We ran DFT (PBE) on hexagonal HfN [P6₃mc, hexagonal] and found that its density is 10.74 g cm⁻³, its avg. NN distance r_NN is 2.123 Å, its lattice parameter a is 3.488 Å, its c-axis lattice parameter is 5.647 Å and its min. NN distance for Hf is 2.123 Å. When HfN (Fm-3m) is measured, the density is 14 g/cm³ (theoretical density).